Simulation summary

Ir2Co4Pt (Imm2), (100) surface, 5.2 Å film; DFT-LDA; workfunction 4.8 eV
La2YRhPd2Sn3 (Amm2), (0 1 0) face, 6.5 Å slab; BEEF-vdW; workfunction 2.9 eV
Sc3BiTe2 (Immm), (0 0 1) face, 12.4 Å slab; r2SCAN+SOC; workfunction 3.2 eV
Ta5Mo2 (I4/mmm), (1 0 0) face, 6.4 Å slab; DFT (r2SCAN); workfunction 3.9 eV